Calculated properties

We ran DFT-HSE06 on C2N2Nb3Ta (P-6m2, #187) and found that its computed band gap is 0.0 eV.

We ran DFT-r2SCAN on the Ge_C defect (site 1 of 4) in ordered Sn0.125Si0.875C (C2, #5) (1 of 24 replaced) and found that its substitution energy is 3.7 eV.

When Ge substituting for Co in fluorite-type CoSi2 (Fm-3m) (1 in 8) is calculated with r²SCAN+rVV10, the substitution energy is 2.5 eV.

We ran PET-OMat-S (machine-learned potential) on Ni2Sc2Se7 (Fd-3m, #227) and found that its formation energy is -0.8 eV per atom.